We ran r2SCAN+rVV10 on monoclinic Tl$_{2}$MnHf$_{2}$Se$_{6}$ (space group #12) (for T = 300 K) and found that its 50% quantile of the κ$_{L}$-weighted phonon frequency distribution is 25 cm-1 and its 90% quantile of the κ$_{L}$-weighted phonon frequency distribution is 102 cm-1. We ran DFT (r2SCAN) on hexagonal lanthanum oxysulfide (space group #194) (for T = 300 K) and found that its single-grain lattice thermal conductivity κ$_{l}$ (a axis, 100 nm grain) is 6.8 W/m-K, its lattice thermal conductivity along the b axis within a single 100 nm grain is 6.8 W/m-K and its single-grain lattice thermal conductivity κ$_{l}$ (c axis, 100 nm grain) is 3.7 W/m-K. We ran DFT (r2SCAN) on orthorhombic Y$_{3}$NbO$_{7}$ (space group #20) (for T = 300 K) and found that its 50% quantile of the κ$_{L}$-weighted phonon frequency distribution is 60 cm-1 and its 90% quantile of the κ$_{L}$-weighted phonon frequency distribution is 243 cm-1. We ran hybrid DFT (HSE06) on delafossite silver indium oxide and found that its electronic dielectric constant is 4.60, its refractive index is 2.14, its Δn is 0.059, its sub-bandgap reflectance is 0.132 and its high-frequency polarizability α$_{∞}$ is 7.68 Å³ per formula unit. When trigonal CaMg$_{2}$As$_{2}$ (space group #164) is calculated with DFT (r2SCAN), the frequency ω of the strongest infrared-active mode is 262 cm-1, the integrated intensity of the strongest infrared absorption band is 891 km/mol, the IR intensity summed over all modes is 1814 km/mol and the ω$_{LO}$,max is 313 cm-1. We ran DFT (r2SCAN) on Zn2SiO4 (space group R-3) and found that its Fröhlich α (electrons) is 1.84, its polaron binding energy for electrons is 118 meV, its polaron mass for electrons is 0.55 mₑ, its hole polaron coupling constant (Froehlich alpha) is 5.39, its polaron binding energy E$_{p}$ (holes) is 367 meV and its m$_{pol}$ (holes) is 17 mₑ. When p-type conduction in triclinic Rh(SO$_{4}$)F (space group #2) is calculated with r2SCAN + spin-orbit coupling (remark: The undoped crystal's own electrons and holes change the coefficient by 10 μV/K or more up to 10¹⁸ per cm³ at 900 K, and the second set's often at heavier doping and lower temperature too. Those values hang on the gap, and on giving electrons and holes the same relaxation time. r2SCAN usually makes a gap too narrow. HSE06 gives these bands a gap of 3.23 eV), the S (900 K, doping 1e+18 cm⁻³) is 817 uV/K, the S (900 K, doping 1e+19 cm⁻³) is 649 uV/K, the S (900 K, doping 1e+20 cm⁻³) is 451 uV/K and the S (900 K, doping 1e+21 cm⁻³) is 252 uV/K. When Na2SiO3 (space group Cmc21) (at 600 K) is calculated with DFT (r2SCAN), the single-grain lattice thermal conductivity κ$_{l}$ (a axis, 100 nm grain) is 2.1 W/m-K, the lattice thermal conductivity along the b axis within a single 100 nm grain is 2.3 W/m-K and the single-grain lattice thermal conductivity κ$_{l}$ (c axis, 100 nm grain) is 3.5 W/m-K.